First-principles data

* tetragonal SrTiO3 (I4/mcm), Ru on Ti's site, charge -1, spin 1/2, about C4h symmetry, nucleus: Ru with 6 O at 1.99 to 2.03 Å, part of the defect and with the most spin: r2SCAN on HSE06 geometries (remark: transition-metal guests' couplings missed their lab check; some of the distortion may be the host's own; the orbital term is left out, and may be large) A_iso(¹⁰¹Ru) 82.7 MHz, b(¹⁰¹Ru) [A∥ = a + 2b] 30.7 MHz